r²SCAN run on cubic RhRuMgSi [F-43m], (110) facet, film thickness 6.3 Å finished: WF = 4.3 eV
PET-OMat-S (machine-learned potential) run on tetragonal In3MgBa [I4mm], neutral vacancy on the indium sublattice (V_In) (5-fold site), 25-atom simulation cell, with respect to the elemental phases finished: defect formation enthalpy ΔHf = 1.0 eV
PBEsol run on tetragonal BiZrHf [I4mm], (110) facet, film thickness 5.3 Å finished: WF = 4.0 eV
r2SCAN+rVV10 run on orthorhombic GaBN2 [Amm2] finished: crystal density = 4.114 g/cm3, average nearest-neighbor distance = 1.557 Å, length of lattice vector a = 6.240 Å, unit-cell parameter b = 8.539 Å, c-axis lattice parameter = 4.934 Å, mean B–neighbor distance (3 nearest neighbors) = 1.488 Å
HISS run on monoclinic RuAsSe [P21/c], (010) facet, film thickness 9.1 Å finished: calculated electronic band gap = 0.5 eV
r²SCAN run on cubic In4Co [Pm-3m] finished: density of electronic states g(E) within roughly 0.4 eV on either side of the Fermi level = 0.442 states/eV per atom
LDA run on hexagonal ScSe [P63/mmc], substitutional iodine on the selenium site (I_Se) (site 1 of 2), 1/16 substitution finished: energy of substitution = 2.3 eV
PBEsol run on cubic SnFeRuZr [F-43m], (110) facet, film thickness 4.4 Å finished: net magnetic moment μ = 0.3 μ_B/atom
M08-HX run on monoclinic ordered Hg0.8Zn0.2Se0.4Te0.6 [Cm] finished: calculated max. energy gap near EF = 2.302 eV, calculated HOMO-LUMO energy gap ΔEHL = 2.302 eV
r²SCAN run on triclinic AlGa6TiAs8 [P1], far configuration (remark: doubtful: the reference from which the result counts may be unsound) finished: E(pair) − E(isolated defects) = -0.043 eV
PET-OMat-S (machine-learned potential) run on monoclinic Ni2Pt3Fe4 [C2/m] finished: formation energy = -0.2 eV atom⁻¹
HSE06 run on NaLi5O6 [R32] finished: V/N = 9 Å^3/atom
r²SCAN run on rhombohedral Pb2Co25 [R-3m], far configuration finished: minimum distance between the two lead atoms = 4.430 Å
vdW-DF-cx run on SrMgAg [Pnma], (100) surface, 7.7 Å film finished: surface energy γ = 1.0 J m-2
mBEEF run on hexagonal PbAt2 [P63mc], 2D sheet, 4 ML finished: conduction band minimum below the vacuum level = 4.0 eV
PBEsol run on LiRhS2 [P-3m1] finished: V/N = 15 Å^3/atom